gamma2-Mn₅Al₈ (R3m, #160), Co_Mn (next to 6 Al and 6 Mn), 1 in 10; r²SCAN+rVV10; average DOS within approximately ±0.4 eV of the Fermi level 0.493 states/eV per atom; near-E_F spin polarization -25.67 %; total magnetic moment per cell 26.4 Bohr magnetons; largest on-site spin moment 3.393 Bohr magnetons
MoN (P63/mmc), Ge substituting for Mo (site 1 of 2), 1 in 16; AM05; average DOS within approximately ±0.4 eV of the Fermi level 0.412 states/eV per atom
Nb₂WCN₂ (P6̄m2, #187), F_N, 1 in 8; optB88-vdW; average DOS within approximately ±0.4 eV of the Fermi level 0.335 states/eV per atom
FePt₂Ni (P4/mmm, #123), Au_Ni, 1 in 8; r2SCAN meta-GGA; average DOS within approximately ±0.4 eV of the Fermi level 0.654 states/eV per atom; near-E_F spin polarization -58.52 %; total magnetic moment per cell 40.43 Bohr magnetons; largest on-site spin moment 3.518 Bohr magnetons
MnNiCu₂ (I4/mmm, #139); r2SCAN meta-GGA; average DOS within approximately ±0.4 eV of the Fermi level 0.420 states/eV per atom; near-E_F spin polarization -21.98 %; largest on-site spin moment 3.828 Bohr magnetons
ZrMoAl₆ (P4/mmm, #123); HSE06 hybrid DFT; average DOS within approximately ±0.4 eV of the Fermi level 0.206 states/eV per atom
W2Ir3Zn (P4/mmm), Li substituting for Zn, 1 in 4; r2SCAN meta-GGA; average DOS within approximately ±0.4 eV of the Fermi level 0.481 states/eV per atom
Ba₂SrPd₄Sn₃ (P4̄m2, #115), V_Pd⁰ (site 3 of 3), 30-atom cell; HSE06 hybrid DFT; average DOS within approximately ±0.4 eV of the Fermi level 0.531 states/eV per atom
PtSSe (P3̄m1, #164); DFT-LDA; average DOS within approximately ±0.4 eV of the Fermi level 0.225 states/eV per atom
NbAu2 (P6/mmm), W substituting for Nb, 1 in 9; vdW-DF2; average DOS within approximately ±0.4 eV of the Fermi level 0.476 states/eV per atom
YPtPdIn (P6₃mc, #186), V_Pd⁰, 32-atom cell; DFT (PBEsol); average DOS within approximately ±0.4 eV of the Fermi level 0.549 states/eV per atom
D03 Fe₃Ga, Ni_Ga, 25% Ni; r2SCAN meta-GGA; average DOS within approximately ±0.4 eV of the Fermi level 0.693 states/eV per atom; near-E_F spin polarization -56.03 %; total magnetic moment per cell 32.97 Bohr magnetons; largest on-site spin moment 2.850 Bohr magnetons
SrPtGa (P6̄m2, #187), Si_Ga, 1 in 8; mBEEF; average DOS within approximately ±0.4 eV of the Fermi level 0.621 states/eV per atom
Sr2Mg4SnGe3 (P-4m2); HSE06 hybrid DFT; average DOS within approximately ±0.4 eV of the Fermi level 0.177 states/eV per atom
MnPt₄Pd₃ (I4/mmm, #139), Oᵢ⁰, 32-atom cell; r2SCAN meta-GGA; average DOS within approximately ±0.4 eV of the Fermi level 0.933 states/eV per atom; near-E_F spin polarization 3.30 %; total magnetic moment per cell 22.05 Bohr magnetons; largest on-site spin moment 4.168 Bohr magnetons
Mo₂IrRh₅ (Amm2, #38), Rh_Ir⁰, 32-atom cell; r2SCAN meta-GGA; average DOS within approximately ±0.4 eV of the Fermi level 0.764 states/eV per atom
Hf₂TiN₂ (C2/m, #12), S_N (next to 5 Hf and 1 Ti), 1 in 12; DFT (PBEsol); average DOS within approximately ±0.4 eV of the Fermi level 0.438 states/eV per atom
Ga₂S₂Te, free-standing 2D crystal; HSE12s; average DOS within approximately ±0.4 eV of the Fermi level 0.207 states/eV per atom
Rh3Ni (Pm-3m), Pt substituting for Ni, 1 in 8; GAM; average DOS within approximately ±0.4 eV of the Fermi level 1.333 states/eV per atom; near-E_F spin polarization -20.10 %; largest on-site spin moment 0.968 Bohr magnetons
ZrMo₃S₇Cl (P1, #1), middle pair; r²SCAN+D3(BJ); average DOS within approximately ±0.4 eV of the Fermi level 0.162 states/eV per atom; pair interaction energy (negative = attractive) 0.455 eV
Ta₄Nb₂Mo (Cmmm, #65); HSE06 hybrid DFT; average DOS within approximately ±0.4 eV of the Fermi level 0.668 states/eV per atom; Voigt–Reuss–Hill shear modulus 55.76 GPa; Hill Young's modulus E_H 153.4 GPa; Γ-point frequency of the computational cell's topmost phonon branch 323.6 1/cm; alloy formation enthalpy from the P6/mmm parent compounds Ta₄Nb₃ and Ta₄Mo₃ -11.36 meV atom⁻¹; ν (Hill average) 0.376
ZrNiCuSi2 (I-4m2), Nb substituting for Zr, 1 in 5; r²SCAN+rVV10; average DOS within approximately ±0.4 eV of the Fermi level 0.277 states/eV per atom
VIr₃ (P6₃/mmc, #194); r²SCAN+SOC; average DOS within approximately ±0.4 eV of the Fermi level 0.463 states/eV per atom
Yb₉Si₁₄Ge (R3, #146); r²SCAN+SOC; average DOS within approximately ±0.4 eV of the Fermi level 3.538 states/eV per atom